Calculated properties

1. Hf(NEtMe)4 adsorbed on fluorinated monoclinic HfO2(-111), with 18.3 F per nm², molecular adsorption, coverage 0.76 nm⁻²: r2SCAN+rVV10 (remark: not checked against measurements; the surface is metastable, as it has a lower form; a bond of the surface opens) E_ad (negative values indicate attraction to the surface) -1.62 eV
2. TiCl4 on fluorinated alpha-Al2O3(0001) with 15.3 bridge-bonded F per nm², molecular adsorption, coverage 0.73 nm⁻²: r2SCAN+rVV10 (remark: not checked against measurements) E_ad (negative values indicate attraction to the surface) -0.34 eV
3. Mo(PhEt)2 adsorbed on Mo(110) precovered with 9.1 H per nm², 1.75 nm² cell, PhEt: ethylbenzene: r2SCAN+rVV10//rev-vdW-DF2 (remark: the same calculation in rev-vdW-DF2 missed its lab check on clean surfaces) adsorption energy, with more negative values meaning stronger binding -2.18 eV, change in E_ads with respect to the pristine surface (positive = less strongly bound) 0.34 eV
4. single chlorine atom adsorbed on the clean β-Si3N4(0001) surface, coverage of 0.67 × 10¹⁴ cm⁻²: HSE06-D3//r2SCAN+rVV10 (remark: not checked against measurements; the surface is metastable, as it has a lower form) E_ad (negative values indicate attraction to the surface) -3.15 eV, energy of adsorption from half an isolated Cl2 molecule -1.84 eV
5. Al(CH3)2Cl_ads on nickel (111): RPBE//rev-vdW-DF2 (remark: the same calculation in rev-vdW-DF2 missed its lab check; a bond is so stretched that an adsorbate may be little more than its pieces; a pose with a barely broken bond is lower; some starts fell apart, so it may be short-lived) adsorption energy, with more negative values meaning stronger binding -0.17 eV, formation energy relative to Al(s), CH4(g), HCl(g) and H2(g) 0.08 eV
6. adsorbed AlBr on the Al-terminated γ-TiAl(110) surface: r2SCAN+rVV10//rev-vdW-DF2 (remark: the same calculation in rev-vdW-DF2 missed its lab check; the slab's lower magnetic state isn't used) adsorption energy, with more negative values meaning stronger binding -2.86 eV, formation energy relative to Al(s), HBr(g) and H2(g) -2.12 eV
7. Cu(111) with adsorbed RuO4 and no other surface species or termination layer, molecular adsorption, coverage 1.14 nm⁻²: vdW-DF2 (remark: the same calculation in r2SCAN+rVV10 missed its lab check) E_ad (negative values indicate attraction to the surface) -2.46 eV
8. α-cristobalite SiO2(101) (4.9 single silanols per nm²) with adsorbed OCH3, molecular adsorption, coverage 0.61 nm⁻²: rev-vdW-DF2//r2SCAN+rVV10 (remark: the same calculation in r2SCAN+rVV10 missed its lab check) E_ad (negative values indicate attraction to the surface) -0.57 eV
9. Al(C2H5)2(EtCp) adsorbed on Al/Ni-terminated NiAl(110): optB88-vdW//rev-vdW-DF2 (remark: the same calculation in rev-vdW-DF2 missed its lab check; a bond is so stretched that an adsorbate may be little more than its pieces; some starts fell apart, so it may be short-lived) adsorption energy, with more negative values meaning stronger binding -1.34 eV, formation energy relative to Al(s), CH4(g) and H2(g) 8.16 eV
10. SiH2Cl2 adsorbed on the Si-terminated (111) face of C54-type TiSi2 after preadsorption of 10.3 Cl atoms per nm², surface cell area 1.36 nm²: r2SCAN+rVV10//rev-vdW-DF2 (remark: the same calculation in rev-vdW-DF2 missed its lab check on clean surfaces; the surface itself rearranges; the layer rearranges into a lower form than its reference; an adsorbed state may be short-lived; the layer has a lower arrangement that the search missed; may include a further rebuilding of the surface) adsorption energy, with more negative values meaning stronger binding -0.29 eV
11. NH3/(2×2)-O/Ir(111) with a quarter monolayer of fcc-site O, molecular adsorption, coverage 0.98 nm⁻²: RPBE (remark: not checked against measurements) E_ad (negative values indicate attraction to the surface) -0.97 eV
12. Si-terminated PtSi(011) slab (axes b < a < c) carrying adsorbed SiF2: r2SCAN+rVV10//rev-vdW-DF2 (remark: the same calculation in rev-vdW-DF2 missed its lab check) adsorption energy, with more negative values meaning stronger binding -2.29 eV, formation energy relative to HF(g), SiH4(g) and H2(g) -3.15 eV
13. Hf(NEtMe)4 adsorbed on amorphous InGaZnO4 with 6.9 OH per nm², molecular adsorption, coverage 0.43 nm⁻²: RPBE-D3//r2SCAN+rVV10 (remark: not checked against measurements; one small patch, and a learned potential made the glass; the surface is metastable, as it has a lower form; at best metastable, as a reacted form is lower in r2SCAN+rVV10) E_ad (negative values indicate attraction to the surface) -2.24 eV
14. H2O adsorption on fluorinated rutile-phase TiO2(110) (5.2 F_t and 5.2 F_br per nm²), molecular adsorption, coverage 0.87 nm⁻²: HSE06-D3//r2SCAN+rVV10 (remark: not checked against measurements; depends on the slab's thickness; the surface is metastable, as it has a lower form) E_ad (negative values indicate attraction to the surface) -0.43 eV
15. CH3NCH2 adsorbed on Al/Sc-terminated Al3Sc(111): rev-vdW-DF2 (remark: this method missed its lab check) adsorption energy, with more negative values meaning stronger binding -2.03 eV, formation energy relative to CH4(g), NH3(g) and H2(g) 1.08 eV
16. NH3 adsorbed on TiN(111), with a full layer of O in the places of the next N, and H on one O in three, coverage 1.08 per nm², intact: RPA@PBEsol//r2SCAN+rVV10 (remark: not checked against measurements; an idealized termination) E_ad (negative values indicate attraction to the surface) -0.58 eV